[DFT (r2SCAN)] SnPb3 in R3m, no. 160: average DOS within approximately ±0.4 eV of the Fermi level = 0.225 states/eV per atom, G_VRH = 12.22 GPa, Young's modulus (Voigt–Reuss–Hill average) = 32.53 GPa, C11 = 50.32 GPa, C12 = 23.42 GPa, C13 = 22.01 GPa
[DFT (r2SCAN)] BaCu2In in Pmma: average DOS within approximately ±0.4 eV of the Fermi level = 0.552 states/eV per atom, highest Gamma-point phonon wavenumber of the calculated cell = 202.2 1/cm
[DFT (LDA)] WNb5C6 in P-6m2, no. 187: average DOS within approximately ±0.4 eV of the Fermi level = 0.678 states/eV per atom
[SCAN] Ti3CoIr2Al6 in Cmmm, no. 65: average DOS within approximately ±0.4 eV of the Fermi level = 0.599 states/eV per atom
[DFT (PBEsol)] Ti2MoRuN2 in Imm2, no. 44 (remark: doubtful: it relaxed to a cell whose proportions differ from the given one's by over 8%): average DOS within approximately ±0.4 eV of the Fermi level = 0.604 states/eV per atom
[HISS] VRuCoPt in Pmmm, no. 47: average DOS within approximately ±0.4 eV of the Fermi level = 0.323 states/eV per atom, highest Gamma-point phonon wavenumber of the calculated cell = 302.7 1/cm
[DFT (LDA)] V3Se2 in I4/mmm: average DOS within approximately ±0.4 eV of the Fermi level = 0.811 states/eV per atom
[vdW-DF-cx] Ti3RuAl2 in P4/mmm, no. 123: average DOS within approximately ±0.4 eV of the Fermi level = 0.949 states/eV per atom
[hybrid DFT (HSE06)] V3Cr2W7 in Immm, no. 71: average DOS within approximately ±0.4 eV of the Fermi level = 0.401 states/eV per atom
[hybrid DFT (HSE06)] In3NAsSb in Cm, no. 8: average DOS within approximately ±0.4 eV of the Fermi level = 0.133 states/eV per atom
[rSCAN] Sr2PdPtAs2 in Pc, no. 7: average DOS within approximately ±0.4 eV of the Fermi level = 0.406 states/eV per atom
[OFR2] CrSb2 in I4/mcm: average DOS within approximately ±0.4 eV of the Fermi level = 0.616 states/eV per atom, spin polarization near the Fermi level = 23.68 %, maximum spin magnetic moment on a single atom = 2.414 μB [expt.: CrSb2 (phase not stated): ordered moment 1.94 μB (for Cr, 4 K, neutron diffraction)]
[vdW-DF-cx] Hf6ZrTiPd4 in I4mm, no. 107: average DOS within approximately ±0.4 eV of the Fermi level = 0.705 states/eV per atom
[vdW-DF2] Hf3Pd3Cu2AuIn3 in Imm2: average DOS within approximately ±0.4 eV of the Fermi level = 0.467 states/eV per atom
[r2SCAN+SOC] CaRu2P2 in Fmmm, no. 69: average DOS within approximately ±0.4 eV of the Fermi level = 0.291 states/eV per atom
[vdW-DF-cx] HfTiSn2S4Se4 in P1, no. 1: average DOS within approximately ±0.4 eV of the Fermi level = 0.260 states/eV per atom